First-principles data

Formula  Symmetry  System  Method  Remark  Result
otherwise H-covered Ge(001)-2×1  -  reaction SnH3* + H* → SnH2* + H2(g) (elimination from an adsorbed fragment; the group's H leaves with the other site's H) at neighbouring atoms of two dimers in one row (Ge-SnH3 and Ge-H), 2.56 nm² cell  r²SCAN+rVV10  not checked against measurements  activation energy E$_{a}$ 1.74 eV; reverse reaction barrier relative to the adsorbed product state 1.32 eV
4H-SiC  -  defect pair of a Sc-for-Si substitution and a C monovacancy (Sc$_{Si}$–V$_{C}$), on the hexagonal site of C and the quasi-cubic site of Si, net spin 1 μB at charge 0 and 0 μB at charge -1  HISS  the spin is unsure; such values missed their lab check  full width at half maximum of the emission band at 0 K for electron capture at charge 0 0.38 eV; PL band width W(0 K) for hole capture by the -1 state 0.41 eV
amorphous Na2Si2O5  -  reaction Na-O + H2 → Na-H + H-O of one molecule with one Na-O bond, at one 2.24 Å bond picked as typical, with the attacked Na bonded to 5 O, and the leaving O to 1 Si and 3 Na at angles of 86°, 116° and 120° to the bond, with the molecule beside it, before it reacts  r²SCAN+rVV10  a learned potential made the glass; other bonds change too  distance of the departing oxygen atom from the attacked sodium atom 2.18 Å; r(Na_attacked–H_mol) for the molecule's attacking atom 4.34 Å; H(attacking)–H(transferred) distance 0.75 Å; distance between the leaving O and the transferred H 2.41 Å
ordered Hf$_{0.5}$Zr$_{0.5}$O$_{2}$  Pc, No. 7  N-for-O substitution (N$_{O}$), on the O site with 2 Hf + 2 Zr neighbours at a mean 2.19 Å, net spin 1 μB at charge +6 and 0 μB at charge +5  HSE06 hybrid DFT  it has rearranged away from the named sites; one charge is never the lowest (negative U); an unsure charge correction; the carrier changes its orbital on the way; a lower structure may be missing; the host also self-traps holes; from an extrapolated curve; such barriers missed their lab check, and real ones can be far lower  activation barrier for capture of a hole at charge +5, Marcus model 0.25 eV
H transfer from adsorbed CH$_{2}$CHCHC to the Ni/Si-terminated NiSi(010) surface (unit cell with b < a < c) to give CHCHCHC* and H*  -  -  harmonic transition-state theory on rev-vdW-DF2  this method missed its lab check on barriers; the surface itself rearranges  log10 of the reverse rate constant in s⁻¹ at 300 °C, per site at unit coverages 5.3
clean Si(001)-(2×1) surface  -  band of the symmetric B-H stretch of BH2 bonded to C and Si (one mode per cell) at the reacting site after the step BH3(g) → BH2* + H* (at the two atoms of one dimer (bare Si and bare C)), 2.4 nm² cell  rev-vdW-DF2  not checked against measurements; the product may have lower forms  out-of-plane IR intensity per cell 24 km/mol
surface reaction (CH3)2NNH2_ads → CH3N(CH2)NH2_ads + H_ads on Ru(0001) with 9.8 × 10¹⁴ cm⁻² of preadsorbed O  -  1.02 nm² cell  harmonic transition-state theory on r²SCAN+rVV10//rev-vdW-DF2  the same calculation in rev-vdW-DF2 missed its lab check on clean surfaces' barriers; may be too fast, as any rise to the separated fragments isn't counted  decadic logarithm of the forward rate coefficient in s⁻¹ at 200 °C 2.0; decadic logarithm of the forward rate coefficient in s⁻¹ at 300 °C 4.1; decadic logarithm of the forward rate coefficient in s⁻¹ at 400 °C 5.5
a-InGaZnO (In:Ga:Zn = 5:1:3)  -  O atom (bonded to 1 In and 3 Zn; 3.36 Å from the defect) at an O vacancy (charge 0; the missing O was bonded to 2 In, 1 Ga and 1 Zn; nearest metals In at 1.7 Å, In at 1.9 Å, Zn at 2.6 Å, Ga at 3.2 Å and Ga at 3.3 Å)  r2SCAN meta-GGA  such values missed their lab check; a learned potential made the glass  C_Q(¹⁷O) 2.66 MHz; electric field gradient asymmetry parameter 0.59
a-InGaZnO (In:Ga:Zn = 1:3:6)  -  H atom (neighbours Ga at 1.61 Å (which has 3 O), Zn at 1.76 Å (3 O); nearest O at 2.76 and 2.80 Å) at an O vacancy holding two H (charge 0; as two H on metals; the missing O was bonded to 1 Ga and 3 Zn; nearest metals Ga at 1.6 Å, Zn at 2.1 Å, Zn at 2.2 Å, Zn at 2.7 Å and Zn at 3.4 Å)  HSE06 on r²SCAN geometries  such values missed their lab check, which had only other elements; a learned potential made the glass  ²H quadrupole coupling constant C_Q 0.077 MHz; electric field gradient asymmetry parameter 0.30
AlN  -  Sr-for-Al substitution (Sr$_{Al}$), charge 0, spin 1/2, about Cs symmetry, nucleus: N with 4 Al at 1.85 to 1.90 Å, 2.73 Å from the atom with the most spin, mean of 2 alike  DD-PBE0 on HSE06 geometries  -  ¹⁴N Fermi contact hyperfine constant 4.05 MHz; dipolar hyperfine coupling T of ¹⁴N (A∥ = A$_{iso}$ + 2T) 3.11 MHz; e²Qq/h (¹⁴N) -0.14 MHz; net spin within the atom's Voronoi cell 0.053 electrons
C-type Sc$_{2}$O$_{3}$  -  defect pair of a Mg-for-Sc substitution and a N-for-O substitution (Mg$_{Sc}$–N$_{O}$), charge +3, C1 symmetry, local vibrational mode: the highest of 2, mainly a stretch of O-N  PBEsol at r²SCAN's lattice  its lab check passed, but had no case like this  harmonic vibrational frequency 1130 cm^-1
a free-standing (0001) film of 7 cation layers cut from wurtzite (P63mc) GaN  -  2×2 cell, with 3 × (OH⁻ added on the positive face and H⁺ added on the negative face) per 35 Å² cell  r²SCAN+rVV10  not checked against measurements  γ$_{surf}$ (mean of both faces, relative to the crystal and free H2O at 0 K) 0.32 J/m^2; relative energy (bulk P63mc wurtzite plus free H$_{2}$O at 0 K set to zero) 50.0 meV per cation; E(products) − E(reactants) per pair of charges put on the faces when the bare slab takes up H$_{2}$O -4.699 eV
reaction MoCp2Cl2* + Al* → MoCp2Cl* + AlCl* on Mo(110) precovered with 14.3 Al per nm²  -  1.75 nm² cell  r²SCAN+rVV10//rev-vdW-DF2  the same calculation in rev-vdW-DF2 missed its lab check on clean surfaces' barriers; the barrier may be too high, as the path starts above the reactants' lowest state; a lower path, on which other bonds change too, may exist  reaction barrier referenced to the separately adsorbed reactants 0.74 eV
silicon vacancy close to the Si(001)/Si$_{2}$N$_{2}$O interface  -  3.5 Å into the Si from interface 2, at a site bonded to 4 Si  r2SCAN meta-GGA  one site in one model; a nearby site is lower; a lower state of another sort isn't counted; includes a wider rearrangement of the stack; the carrier is trapped on other atoms nearby; not converged with the cell's size; the same calculation in HSE06 missed its lab check  defect level (0/-1) above E$_{V}$ of silicon 0.47 eV
a-InGaZnO (In:Ga:Zn = 2:1:3)  -  O atom (bonded to 1 In and 3 Zn; 3.41 Å from the defect) at an O vacancy holding one H (charge +1; as H on metal; the missing O was bonded to 2 In and 2 Zn; nearest metals Zn at 2.0 Å, In at 2.1 Å, In at 2.4 Å, Zn at 2.5 Å and Zn at 3.5 Å)  HSE06 on r²SCAN geometries  such values missed their lab check; a learned potential made the glass  C_Q(¹⁷O) 1.79 MHz
CH$_{2}$CH$_{2}$OH on the (111) face of iridium precovered by N,N′-dimethylacetamidinate at 2.5 per nm²  -  1.61 nm² cell, Me-amd: N,N'-dimethylacetamidinate  rev-vdW-DF2  this method missed its lab check on clean surfaces; the clean surface's cell may differ in width  adsorption energy relative to that on the clean surface (positive = destabilized) 0.37 eV
SiCl$_{2}$* dissociation into SiCl* and Cl* on Si-terminated Mo$_{3}$Si(110) with 8.9 preadsorbed C atoms per nm²  -  1.35 nm² cell  r²SCAN+rVV10//rev-vdW-DF2  not checked against measurements; the surface itself rearranges; an adsorbed state may be short-lived; the layer rearranges into a higher form than its reference, and a lower one may exist; may include a further rebuilding of the surface  energy change of the surface reaction, each species adsorbed on its own -0.18 eV
amorphous oxide of Ga and Zn in the atomic ratio 2:1  -  O atom (bonded to 2 Ga and 1 Zn; 3.42 Å from the defect) at an O vacancy with one H 2.2 Å away (charge -1; as H on metal; the missing O was bonded to 2 Ga and 1 Zn; the metals nearest to the vacant site are Ga at 1.2 Å, Zn at 1.9 Å, Ga at 2.4 Å, Ga at 2.7 Å and Zn at 3.1 Å)  HSE06 on r²SCAN geometries  such values missed their lab check; a learned potential made the glass; metals trap two of the electrons  C_Q(¹⁷O) 6.50 MHz
ligand exchange [Ge(H$_{2}$O)$_{4}$]²⁺ + H$_{3}$SiO$_{4}$⁻ ⇄ [Ge(H$_{3}$SiO$_{4}$)(H$_{2}$O)$_{2}$]⁺ + 2 H$_{2}$O in aqueous medium  -  ligand, in any protonation state: silicate  ωB97M-V/SMD//B3LYP-D4 with 12 explicit outer waters  this method missed its lab check; the method's mean absolute error on like measurements is 2.5 log units; a structure keeps a stray imaginary mode  log10 of the association constant at 25 °C 9.9; standard-state reaction Gibbs free energy (25 °C) -56.3 kJ mol⁻¹
alpha-Al$_{2}$O$_{3}$  -  defect pair of a Ga-for-Al substitution and an O monovacancy (Ga$_{Al}$–V$_{O}$), charge +1, spin 1/2, about C1 symmetry, nucleus: O with 4 Al at 1.88 to 1.96 Å, 3.13 Å from the atom with the most spin  r²SCAN on HSE06 geometries  this charge is never the stable one  eQV_zz/h at the ¹⁷O nucleus 2.63 MHz; net spin within the atom's Voronoi cell 0.035 electrons
Cl-terminated Si$_{0.5}$Ge$_{0.5}$(100)-(2×1) with one Cl per dimer atom  -  etch step (*Si)2GeCl2 → the surface without it + GeCl2(g) (GeCl2 leaving; once the site has reacted with 1 HCl), at the Ge that starts bonded to Cl at 2.17, Cl at 2.19, Si at 2.41 and Si at 2.43 Å, whose 2.43 Å bond breaks, whose 2.41 Å bond breaks, 1.22 nm² cell  r²SCAN+rVV10  this method missed its lab check on barriers; includes the strain of a crowded layer; one random arrangement of the alloy  reaction barrier 1.62 eV; reverse energy barrier ΔE‡ relative to an intermediate 1.00 eV; overall E$_{a}$ (max. rise from any state to a later one, incl. desorption) 2.13 eV
ordered ZnSe$_{0.25}$S$_{0.75}$  P-43m, No. 215  Cl in an interstitial position (Cl$_{i}$), an ordered alloy  DD-RSH-CAM  a lower state may be missing; the guest may have taken a host atom's site; this method missed its lab check  (+/-) transition level above the valence band 1.94 eV; (+/-) transition level below the conduction band 1.76 eV
am-Ga$_{2}$O$_{3}$  -  O atom (bonded to 3 Ga at 1.90 to 1.92 Å), defect-free, quenched sample 5  r2SCAN meta-GGA  such values missed their lab check; a learned potential made the glass  C_Q(¹⁷O) 5.11 MHz; electric field gradient asymmetry parameter 0.25
one Cl atom on free-standing graphene with a divacancy whose 4 rim atoms are replaced by N  -  -  rev-vdW-DF2 on r²SCAN+rVV10 geometries  barely checked against measurements; a lower site may be missing  adsorption energy E$_{ads}$ at the most favourable site (referenced to the free atom, positive means bound) 0.96 eV; relative energy at the most stable site, ½ Cl$_{2}$ reference 0.46 eV; deepest-site energy referenced to an adatom on the defect-free sheet 0.11 eV
amorphous oxide of In and Ga in the atomic ratio 1:5  -  O atom (bonded to 3 Ga; 2.63 Å from the defect) at interstitial H (charge -1; as H on metal; nearest metals Ga at 1.6 Å, Ga at 2.1 Å, In at 2.9 Å, Ga at 3.0 Å and Ga at 3.0 Å)  r2SCAN meta-GGA  not checked against measurements; a learned potential made the glass; usually not the lowest form at this charge; without the cell's charged background, about 0.2 eV higher per unit of positive charge; with the core hole its sign may differ  initial-state O 1s core-level shift (CLS) from the mean O binding energy in the defect-free film 0.27 eV; initial-state O 1s core-level binding energy shift relative to the same atom in the defect-free structure -0.03 eV
SnO$_{2}$(s)  P42/mnm  etch reaction SnO2(s) + 4 CH3SH(g) → Sn(SCH3)4(g) + 2 H2O(g)  rev-vdW-DF2//r²SCAN+rVV10  only r2SCAN+rVV10 has a lab check's verdict  overall ΔE per removed atom -0.13 eV
HCOOH* → CHOH* + O* on Rh(111) precovered with 9.9 F/nm²  -  1.01 nm² cell  optB88-vdW//rev-vdW-DF2  the same calculation in rev-vdW-DF2 missed its lab check on clean surfaces' barriers; the barrier may be too high, as the path starts above the reactants' lowest state; only an estimate, as no saddle converged  transition-state energy relative to the adsorbed reactant 2.68 eV; reverse activation energy relative to the separately adsorbed products 1.70 eV; saddle-point energy with respect to the gaseous reactant 1.17 eV
Sr-site co-doped Ruddlesden-Popper Sr$_{5}$Ti$_{4}$O$_{13}$ (2 La + 2 Na per 2-formula-unit cell)  -  lowest arrangement found, stress-free, space group P1, the ideal Ruddlesden-Popper cell's axes a ≤ b, single domain at 0 K and fixed strain  r²SCAN+rVV10 with PBEsol's Born charges and ε∞  this method missed its lab check; its symmetry isn't settled; its force constants are noisier than usual  field-induced polarization at 1 MV/cm along b in the softer sense 9.72 μC/cm2; energy stored per unit volume in a 1 MV/cm field along the softer of the ±b directions 4.56 J/cm³
amorphous oxide of In and Ga in the atomic ratio 1:2  -  O atom (bonded to 2 Ga; 3.53 Å from the defect) at an O vacancy holding one H (charge +1; as H on metal; the missing O was bonded to 2 In and 1 Ga; nearest metals Ga at 1.7 Å, In at 2.1 Å, In at 2.3 Å, Ga at 3.4 Å and Ga at 3.5 Å)  r2SCAN meta-GGA  not checked against measurements; a learned potential made the glass; without the cell's charged background, about 0.2 eV higher per unit of positive charge; with the core hole its sign may differ  initial-state O 1s core-level shift (CLS) from the mean O binding energy in the defect-free film -0.93 eV; initial-state O 1s core-level binding energy shift relative to the same atom in the defect-free structure 0.04 eV
β-Si$_{3}$N$_{4}$  -  defect pair of a B-for-Si substitution and a Ti-for-Si substitution (B$_{Si}$–Ti$_{Si}$), charge 0, spin 1/2, about Cs symmetry, nucleus: Si with 4 N at 1.73 to 1.74 Å, 3.36 Å from the atom with the most spin, mean of 2 alike  HSE06 hybrid DFT  the isotropic part lacks core polarization  eigenvalue of A(²⁹Si) closest to zero 2.86 MHz; ²⁹Si A-tensor principal component of second-largest magnitude 4.14 MHz; ²⁹Si principal hyperfine coupling constant of largest magnitude 4.27 MHz
free-standing SLG  -  one impact of a neutral 50 eV Ar atom, incident at 55° from the normal, on a line that passes 1.92 Å from C at the top and 1.27 Å from C at the top, slab at 0 K, at the moment of the greatest force on the projectile  PBEsol on r²SCAN geometries  not checked against measurements; one trajectory, not a mean  potential energy change ΔE$_{pot}$ from the resting slab and far-off projectile 10.10 eV
MoO$_{2}$Br$_{2}$* → MoOBr$_{2}$* + O* on Mo-precovered, Si-terminated tetragonal MoSi$_{2}$(112) (19.4 Mo/nm²)  -  1.24 nm² cell  rev-vdW-DF2  this method missed its lab check on clean surfaces' barriers; the barrier may be far too high, as the path may not begin at the reactant's lowest pose; the clean surface's value is doubtful  difference in gas-referenced transition-state energy between the covered and clean surfaces (covered − clean) -3.78 eV